Simulation summary

Formula	Space group	Theory	Remark	Result
trigonal MnHg$_5$Se$_2$Te$_4$	P3m1, no. 156	HSE06	not the ground state	density of states within about 0.4 eV of the Fermi level 0.051 states/eV per atom; spin polarisation near the Fermi level 32.55 %; largest spin moment on one atom 4.640 μB
triclinic LiNa$_5$Cl$_3$Br$_3$	P1, no. 1	PET-OMAD-S (machine-learned potential)	-	formation energy -1.66 eV/atom